Crystal	System	Method	Remark	log₁₀ of the net reaction rate per surface site (s⁻¹) at 150 °C, side reactions ignored	log₁₀ of the net reaction rate per surface site (s⁻¹) at 250 °C, side reactions ignored	log₁₀ of the net reaction rate per surface site (s⁻¹) at 350 °C, side reactions ignored
amorphous HfO2 with 6.7 OH per 100 Å² of surface	reaction O-H* + HfCp(OMe)3 → O-Hf(C5H5)(OMe)2* + MeOH (HfCp(OMe)3 = (cyclopentadienyl)trimethoxohafnium) at a full inhibitor layer of (dimethylamino)trimethylsilane (bound by SiMe3(NMe2) + H* → SiC3H9* + C2H7N; 2.5 per nm²), 1.19 nm² cell, gas at 10 Pa	transition-state theory on HSE06-D3(BJ)//r²SCAN+rVV10	not checked against measurements; one patch of a glass that a learned potential made; with estimated vibrations	-9.5	-9.1	-8.8